Computed values

## ScGaAl2N4 (space group P-42m), +1% biaxial strain in the (001) plane
DD-PBE0 results
calculated direct band gap: 4.676 eV

## Ga2TaAsO8 (space group Cmmm), -3.6% biaxial strain in the (010) plane
DFT-r2SCAN results
calculated direct band gap: 2.384 eV

## MgCd2HgTe4 (space group Pm), at 4 GPa
PBE0 results
calculated direct band gap: 2.186 eV

## RbKAuAs (space group P21/m), -1.5% biaxial strain in the (010) plane
DSH results
calculated direct band gap: 2.033 eV